Computed values

Task: estimate the DFT-r2SCAN result for Al1 Ga2 N3(100) in Imm2, no. 44.
Answer: surface energy σ 2.2 J m⁻²

Q: What does DFT-r2SCAN give for the (101) surface of Ca2SnO4 in Pbam?
A: The surface energy σ is 1.2 J m⁻².

Task: estimate the DFT-r2SCAN result for strontium(111) in Fm-3m, no. 225.
Answer: surface energy σ 0.4 J m⁻²

Q: What does DFT-r2SCAN give for Cu5 Ge1 O4(001) in P2_1/c, no. 14?
A: The surface energy σ is 0.7 J m⁻².

Task: estimate the DFT-r2SCAN result for trinickel silicide(112) in I4/mmm, no. 139 (spin-restricted).
Answer: surface energy σ 1.9 J m⁻²

Task: estimate the DFT-r2SCAN result for Hf3 N4 Na1(100) in Cmmm, no. 65.
Answer: surface energy σ 1.3 J m⁻²

Q: What does DFT-r2SCAN give for the (010) surface of Na3MoN3 in Cc?
A: The surface energy σ is 0.7 J m⁻².

Q: What does r²SCAN+rVV10 give for Ca3 Cu2 P4 Sn2(0001) in P-3m1, no. 164?
A: The surface energy σ is 0.2 J m⁻².